- MgFeSiO4 (Pnma): r2SCAN+U net magnetic moment μ 0.00 μB/atom
- eta-AuSn<sub>4</sub> (Ccce, no. 68): DFT (r2SCAN) superconducting gap parameter Δ 0.51 meV, relative width of the superconducting gap distribution 26 %, superconducting London penetration depth 49 nm, coherence length 180 nm, electronic specific heat coefficient γ including electron-phonon enhancement 9.6 mJ/(K² mol of formula units), spin-summed Fermi-level DOS 0.44 per eV per atom